Computed values

Formula  Symmetry  System  Functional  Remark  Calculated band gap [eV]
CrAl3  I4/mmm  +2% uniaxial strain along [001]  HSE06  not the ground state  0.00
Al5CuRh4  P4/mmm  (001)-plane biaxial strain: -1.2%  HSE06  -  0.00